Simulation summary

Compound; Space group; Case; measured; Method; VBM depth below vacuum [eV]
ferroelectric LiNbO3; R3c; (11-20) slab, 10.3 Å film; -; RPBE; 6.8
2H-GaS; -; two-dimensional structure, 1 layer; GaS (P63/mmc): ionisation energy = 6.5 eV; r2SCAN+D3(BJ); 6.5